DFT results

r2SCAN+rVV10 predicts that a free-standing (001) slab of tetragonal (P42/nmc) HfO2 with 7 cation layers (Miller indices referred to a 3.6 × 3.6 × 5.2 Å cell, clean surface) (remark: the same calculation in HSE06 missed its lab check; the k-mesh can miss a band edge) has an IP (bulk VBM, average of both sides) of 8.34 eV.
r2SCAN-D4//PBE0-D3(BJ) gives the gas-phase reaction In(NEt2)3 → InH(NEt2)2 + EtN=CHMe (remark: not checked against measurements) a H_TS − H_reactants at 298 K, single step of 127.5 kJ mol⁻¹.
HSE06 (relaxed in HSE06) predicts that hydrogen interstitial (H_i) in amorphous In-Zn oxide with In:Zn = 1:2 (E_F = E_C, 26 sampled sites capable of trapping electrons) (remark: a learned potential made the glass) has a fraction of sites with stable charge state +1 of 100 %.
harmonic transition-state theory on rev-vdW-DF2 predicts that HN(CH3)2_ad → N(CH3)2_ad + H_ad on δ-Ni2Si (100) (Ni-terminated, axes b < a < c) (remark: this method missed its lab check on barriers) has a log₁₀ of the forward rate constant k_f (s⁻¹) at 200 °C of -1.3, a log₁₀ of the forward rate constant k_f (s⁻¹) at 300 °C of 1.1, a log₁₀ of the forward rate constant k_f (s⁻¹) at 400 °C of 2.8, a log10 of the reverse reaction rate per site in s⁻¹ at unit coverages and 300 °C of 3.4 and a common logarithm of the reaction probability per molecule striking the surface from the gas at 300 °C of -3.1.
HSE06 hybrid DFT gives V_O with added N near the a-Al2O3/a-InGa3Zn2O8 interface (d_int = 2.6 Å (in a-InGa3Zn2O8, from interface #1)) (remark: one site in one model; includes a wider rearrangement of the stack; a lower structure may be missing; not checked against measurements) a passivation reaction energy at the midgap Fermi level of amorphous InGa3Zn2O8, chemical potential set by N2 molecules (negative if exothermic) of 2.02 eV and a passivation energy relative to NH3 less 3/2 H2, E_F at midgap of amorphous InGa3Zn2O8 (negative if exothermic) of 3.13 eV.
optB88-vdW//r2SCAN+rVV10 predicts that the reaction HfCl4 → HfCl3* + Cl* at a full inhibitor layer of ethanol (bound by EtOH → C2H5O* + ½ H2; 6.7 per nm²), less one molecule per cell, on bare TiN(100) (1.78 nm² cell) (remark: not checked against measurements; the top may be a constrained point on the way into the layer) has an apparent activation energy relative to the separated reactants of -0.45 eV and a ΔE_TS, inhibited minus uninhibited surface, each at its best site of 1.38 eV.
r2SCAN meta-GGA predicts that an O atom (bonded to 1 In, 1 Ga and 1 Zn; 2.33 Å from the defect) at interstitial H (charge +1; as a hydroxyl; nearest metals Ga at 2.4 Å, Zn at 2.4 Å, Zn at 2.5 Å, Zn at 2.8 Å and Ga at 2.9 Å) in amorphous InGaZnO4 (remark: not checked against measurements; a learned potential made the glass; without the cell's charged background, about 0.2 eV higher per unit of positive charge; with the core hole its sign may differ) has an O 1s BE shift (initial state only) vs. mean O BE of the defect-free film of -0.60 eV and a defect-induced initial-state shift in the O 1s binding energy of the same atom of 0.14 eV.
r2SCAN ΔSCF gives an O atom (neighbours Zn at 1.95 Å (which has 4 O), Zn at 1.96 Å (4 O), Zn at 2.00 Å (2 O), Zn at 2.24 Å (5 O); 3.77 Å from the defect) at an O vacancy holding one H (charge -1; as H on metal; the missing O was bonded to 4 Zn; nearest metals Zn at 1.8 Å, Zn at 1.9 Å, Zn at 2.2 Å, Zn at 2.8 Å and Zn at 3.4 Å) in a-In-Zn-O (cation ratio In:Zn = 1:5) (remark: not checked against measurements; a learned potential made the glass; it may ionize in a larger cell; metals trap two of the electrons, and in HSE06 such forms are almost never as stable as charge +1; without the cell's charged background, about 0.2 eV higher per unit of positive charge) an O 1s BE shift vs. mean O BE of the defect-free film of -0.79 eV.
r2SCAN+rVV10 gives the reaction [C11H19O2]* + Ru(EtCp)2 → EtCp* + [C11H19O2]Ru(EtCp) (Ru(EtCp)2 = bis(ethylcyclopentadienyl)ruthenium) at a full inhibitor layer of 2,2,6,6-tetramethyl-3,5-heptanedione (enol) (bound by Hthd + NH2* → C11H19O2* + NH3; 1.7 per nm²) on a-Si3N4 with an areal density of 4.3 per nm² for NH2 and 4.3 per nm² for NH (1.16 nm² periodic slab model) (remark: not checked against measurements; from a constrained structure, not a true saddle; its edge-sharing tetrahedra may be unusually reactive; one patch of a glass that a learned potential made; the slab has a lower form) an apparent activation energy relative to the separated reactants of 9.81 eV and a surface reaction barrier starting from the adsorbed state of 10.60 eV.
RPBE//r2SCAN+rVV10 gives the reaction Zr* + F* + CH3OH(g) → Zr(OCH3)* + HF(g) at a top Zr atom (originally bonded to already come out onto the surface, 6.4 Å from its site, and has 6 F) on F-covered monoclinic ZrO2(-111), 18.0 F atoms/nm² (after surface restructuring, in a cell of 1.33 nm²) (remark: not checked against measurements; includes a rearrangement of the surface; the surface has many rebuilt forms, and lower ones may exist; the surface is metastable, as it has a lower form) a ligand uptake energy (negative = exothermic) of 2.51 eV.
ωB97M-V without VV10//ωB97X-D3(BJ) predicts that gaseous BMe2(OH2) (name: aquadimethylboron) has a total dipole moment of 3.22 D.
HSE06+rVV10 on r2SCAN+rVV10 geometries gives Pd (single atom) / free-standing pristine 1L GaS (adsorbed state, 64-atom supercell of the sheet) a HOMO energy referenced to vacuum at the atom-bearing face of -6.17 eV and a LUMO level, with the atom-side vacuum level as zero of -3.51 eV.
ωB97M-V/SMD//B3LYP-D4 with no outer waters predicts that aqueous [Ga(C2H8N2)(H2O)4]³⁺ (octahedral, singlet, ligand bound by 2 amine N; ligand, in any protonation state: ethylenediamine) has an IAO net charge q(Ga) of 1.34 e, an intrinsic atomic orbital charge on the ethylenediamine ligand of 0.67 e, an average intrinsic atomic orbital (IAO) charge per coordinated water molecule of 0.25 e and a maximum hydrogen IAO charge of 0.455 e.
RPBE-D3//r2SCAN+rVV10 gives SF6 on the Si(100)-(2×1):H surface, one H on every dimer atom (coverage 0.85 × 10¹⁴ cm⁻², molecular state) (remark: not checked against measurements; at best metastable, as a reacted form is lower in r2SCAN+rVV10) an adsorbate binding energy E_b (more negative = stronger binding) of -0.17 eV.
r2SCAN meta-GGA gives an O atom (bonded to 1 In and 3 Zn; 3.78 Å from the defect) at an O vacancy (charge +2; the missing O was bonded to 2 In and 2 Zn; nearest metals Zn at 2.3 Å, In at 2.4 Å, Zn at 2.5 Å, In at 2.6 Å and Zn at 3.0 Å) in amorphous indium gallium zinc oxide with an atomic ratio of In:Ga:Zn = 5:1:6 (remark: such values missed their lab check; a learned potential made the glass) a ¹⁷O NMR quadrupolar coupling parameter C_Q of -1.54 MHz and an asymmetry parameter η of the electric field gradient tensor of 0.27.
ωB97M-V//PBE0-D3(BJ) gives the gas-phase reaction ZrMe → Zr + Me (remark: not checked against measurements; a ground state's spin is unsure; spin-orbit coupling is treated only roughly) a bond-breaking enthalpy at 298 K of 249.6 kJ mol⁻¹, a reaction free energy at 298 K and 1 bar of 218 kJ mol⁻¹, a reaction free energy at 500 K and 1 bar of 196 kJ mol⁻¹ and a reaction free energy at 700 K and 1 bar of 174 kJ mol⁻¹.
RPBE//rev-vdW-DF2 gives the reaction CH3CH2CH2C* → CH3CH2CHC* + H* on Al/Rh-terminated RhAl(110) (remark: not checked against measurements) a reaction energy E_rxn, non-interacting separate adsorbates of 0.00 eV.
optB88-vdW//rev-vdW-DF2 gives HBr* → Br* + H* on Br-precovered Mo(110) (3.6 Br atoms/nm²) (periodic surface cell of 1.12 square nanometres) (remark: not checked against measurements) a reaction energy E_rxn, non-interacting separate adsorbates of -2.32 eV.
LDA on r2SCAN+rVV10 geometries predicts that a freestanding (001)-oriented Hf0.5Zr0.5O2 thin film 6 cation layers thick, cut from the ferroelectric orthorhombic Pca2_1 phase (polar along c, Hf and Zr ordered in alternate layers, positive face carrying 1 extra OH⁻ and negative face 1 extra H⁺ per 26 Å²) (remark: not checked against measurements; rough, as the bare film leaves this phase) has a ΔE_rxn per pair of charges added to the faces (clean-slab reference, H2O consumed, exothermic if negative) of -1.998 eV.
r2SCAN meta-GGA predicts that interstitial H near the interface of Si3N4 on Si(001) (1.6 Å into the Si from interface 2, bonded to 2 Si at charge +1, bonded to 1 Si at charge -1) (remark: one site in one model; shallow levels aren't counted) has a stable charge state throughout the Si band gap of 1 e.
rev-vdW-DF2 predicts that the band of the bend of OH bonded to Si (mixed with the motion of the slab's own bonds; the higher in wavenumber of 2 such; one mode per cell) at the reacting site before the step O-H* + Si(nPr)Cl3 → O-SiCl3* + C3H8 on α-cristobalite SiO2(101) surface with 4.9 single silanol groups per nm² (slab model with a cell area of 1.6 nm²) (remark: such values missed their lab check in r2SCAN+rVV10) has a harmonic vibrational frequency of 975 1/cm.
r2SCAN + Boltzmann transport with a constant relaxation time predicts that pyrite-type NiAs2 (crystal structure from r2SCAN) (remark: this method missed its lab check on Hall coefficients for a constant mean free path) has a weak-field ordinary Hall coefficient at 295 K of 17.4 ×10⁻¹⁰ m³/C.
one-shot HSE06 on r2SCAN+rVV10 orbitals and geometries gives a freestanding anatase-phase (I41/amd) TiO2 nanosheet with (101) faces and 4 cation layers (2×1 cell, with 1 × (O replaced by 2 F) on each face per 39 Å² cell) (remark: not checked against measurements; these methods wrongly put other TiO2 phases below rutile) an energy relative to the bulk rutile (P42/mnm) phase and free HF and H2O at 0 K of -82.5 meV per cation and a bulk transformation energy from rutile (P42/mnm) to the polymorph from which the slab was cut of -90.5 meV per cation.
r2SCAN meta-GGA gives F occupying the oxygen site in amorphous 4:2:3 In-Ga-Zn oxide (averaged over sites, E_F = CBM, ½F2 and ½O2 references) (remark: a learned potential made the glass; not checked against measurements) an energy of formation for charge state +1 of -1.22 eV.